First-principles data

* bare Si(001)-2×1, gain peak (mostly the antisymmetric N-H stretch of NH2 bonded to Si) in the infrared difference spectrum (after less before, reacting groups only, field normal to the surface, 20 cm-1 line width) of the step NH3(g) → NH2* + H* (at the two atoms of one dimer (bare Si and bare Si)), in-plane cell area of 2.4 nm²: r²SCAN+rVV10 (remark: the product may have lower forms) harmonic wavenumber 3615 cm-1